DFT results

crystal  case  theory  remark  result
α-cristobalite SiO2(101) with 4.9 single silanols per nm²  band of the Hf-O stretch of OH bonded to Hf (the higher in wavenumber of 2 such; one mode per cell) at the reacting site before the step Hf-O-H* + SiMe3(NMe2) → Hf-O-SiMe3* + HNMe2 (earlier: HfCl4 binds at O-H and loses Cl as HCl, then H2O replaces the grafted group's Cl with OH, releasing HCl (three times)), 1.6 nm² cell  rev-vdW-DF2  not checked against measurements; less sure, as it couples to atoms that were held  infrared intensity I⊥ (per cell, field perpendicular to the surface plane) 42 km/mol
clean Mo(110)  band of the symmetric Mo-C stretch of CH3 bonded to three Mo (mixed with the rock of CH3 bonded to three Mo; one mode per cell) at the reacting site after the step GaMe3 → GaMe2* + Me*, simulation cell of 1.1 nm²  rev-vdW-DF2  not checked against measurements; the product may have lower forms  infrared intensity I⊥ (per cell, field perpendicular to the surface plane) 0.0 km/mol
β-Si₃N₄(101̄0) with 4.5 NH₂/nm² and 4.5 NH/nm²  band of the umbrella of CH3 bonded to Si (3 modes per cell) at the reacting site after the step N-H* + SiMe3(NMe2) → N-SiMe3* + HNMe2, simulation cell of 1.3 nm²  HSE06-D3(BJ)  not checked against measurements; the product may have lower forms  infrared intensity I⊥ (per cell, field perpendicular to the surface plane) 30 km/mol
(0001)-oriented α-Al₂O₃ with a hydroxylated surface (15.3 bridging OH sites/nm²)  band of the bend of OH bonded to two Al (mixed with the rock of CH3 bonded to Si; the 3rd highest in wavenumber of 3 such; 3 modes per cell) at the reacting site before the step O-SiMe3* + AlMe3 → O-AlMe2* + SiMe4 (earlier: SiMe3(NMe2) binds at O-H and loses NMe2 as HNMe2), simulation cell of 1.4 nm²  r2SCAN+rVV10  not checked against measurements  infrared intensity I⊥ (per cell, field perpendicular to the surface plane) 22 km/mol
amorphous InGaZnO₄ surface with 6.9 OH groups per nm²  band of the skeletal bend at N bonded to two C and Si (mixed with the skeletal bend at Si bonded to two C, N and O; one mode per cell) at the reacting site before the step O-H* + O-SiMe2(NMe2)* → (O)2SiMe2* + HNMe2 (earlier: SiMe2(NMe2)2 binds at O-H and loses NMe2 as HNMe2), simulation cell of 1.2 nm²  DFT (PBEsol)  not checked against measurements; one small patch, and a learned potential made the glass; rough, from few k-points  in-plane infrared intensity Ix + Iy per cell 34 km/mol
bare Si(100), with buckled dimers (p(2×2))  band of the rock of CH3 bonded to N (mixed with the antisymmetric N-C stretch of CH3 bonded to N; the 3rd highest in wavenumber of 3 such; 2 modes per cell) at the reacting site after the step HfCp(NMe2)3 → Hf(C5H5)(NMe2)2* + NMe2*, 1.2 nm² cell  rev-vdW-DF2  not checked against measurements; the product may have lower forms  infrared intensity I⊥ (per cell, field perpendicular to the surface plane) 2.0 km/mol
ruthenium(0001) carrying a quarter monolayer of oxygen in hcp hollows, (2×2)  band of the Pt-C stretch of CH3 bonded to Pt (one mode per cell) at the reacting site after the step Pt(MeCp)Me3 → Pt(MeCp)Me2* + Me*, simulation cell of 1.0 nm²  DFT (PBEsol)  not checked against measurements; the product may have lower forms  infrared intensity I⊥ (per cell, field perpendicular to the surface plane) 0.1 km/mol
clean Ir(111)  band of the skeletal bend at N bonded to two C and two Ir (mixed with the skeletal bend at Ir bonded to 9 Ir and N; antisymmetric Ir-N stretch of N bonded to two C and two Ir; the 2nd highest in wavenumber of 3 such; one mode per cell) at the reacting site after the step Hf(NMe2)4 → Hf(NMe2)3* + NMe2*, simulation cell of 1.0 nm²  r2SCAN+rVV10  not checked against measurements; the product may have lower forms  infrared intensity I⊥ (per cell, field perpendicular to the surface plane) 0.0 km/mol
Ge(100)-p(2×2) (clean, buckled dimers)  band of the Ge-O stretch of O bonded to Ge and Mo (one mode per cell) at the reacting site after the step MoO2Cl2 → MoO2Cl* + Cl*, simulation cell of 1.3 nm²  r2SCAN+rVV10  not checked against measurements; the product may have lower forms  infrared intensity I⊥ (per cell, field perpendicular to the surface plane) 6.1 km/mol
hydroxyl-terminated monoclinic HfO₂(1̄11) with 2.3 terminal and 2.3 bridged OH per nm²  band of the antisymmetric Si-Cl stretch of Cl bonded to Hf and Si (mixed with the antisymmetric Hf-O stretch of O bonded to three Hf and Si; one mode per cell) at the reacting site after the step O-H* + Si2Cl6 → O-Si(SiCl3)Cl2* + HCl (SiCl3 = trichlorosilyl), simulation cell of 1.3 nm²  r2SCAN+rVV10  not checked against measurements; the product may have lower forms  infrared intensity I⊥ (per cell, field perpendicular to the surface plane) 0.2 km/mol